PET-OMat-S (machine-learned potential) gives a neutral vacant Li site in LiTiO$_2$ (#141) (32-atom supercell, referenced to the pure elements) a formation energy of 1.48 eV. rSCAN predicts that substitutional Te on the P site in MoP (#156) (-0.8% biaxial strain in the (0001) plane, 1/18 doping) (remark: doubtful: it includes the strain energy of another functional's geometry) has a substitution energy of 3.38 eV.